- Al3CoNiPt (space group #99): AM05 formation energy per atom -0.72 eV/atom
- Au4CuMg2 (space group #139): r2SCAN+rVV10 formation energy per atom -0.31 eV/atom
- HfS3SnTe (space group #156): r2SCAN (remark: doubtful: it includes the strain energy of another functional's geometry) formation energy per atom -1.00 eV/atom
- AlGaSe4Y6 (space group #12): r2SCAN formation energy per atom -1.59 eV/atom
- S2Sc6Se2Te5 (space group #12): rVV10 formation energy per atom -1.43 eV/atom
- NbO6ScSr2 (space group #225): rev-vdW-DF2 (remark: doubtful: it includes the strain energy of another functional's geometry) formation energy per atom -3.37 eV/atom
- In3NaP2Se2 (space group #115): HSE06 formation energy per atom -0.63 eV/atom
- CoNbSn (space group #216): PBEsol formation energy per atom -0.39 eV/atom
- PtSSn (space group #29): AM05 formation energy per atom -0.54 eV/atom
- S2SeTeZr2 (space group #156): r2SCAN (remark: doubtful: it includes the strain energy of another functional's geometry) formation energy per atom -1.56 eV/atom
- In2Ni2Sb (space group #164): LDA (remark: doubtful: it includes the strain energy of another functional's geometry) formation energy per atom -0.12 eV/atom
- Al5AsP3Sb (space group #160): r2SCAN+rVV10 formation energy per atom -0.56 eV/atom
- BaCuO4 (space group #2): MS0 formation energy per atom -1.31 eV/atom
- RbSbZn (space group #187): PBEsol formation energy per atom -0.35 eV/atom
- palladium monosilicide (PdSi) (space group #198): rSCAN (remark: doubtful: it includes the strain energy of another functional's geometry) formation energy per atom -0.29 eV/atom; vs lab value: PdSi (Pnma): formation enthalpy = -54 kJ/mol
- C3SiTaV (space group #156): SCAN+rVV10 formation energy per atom -0.01 eV/atom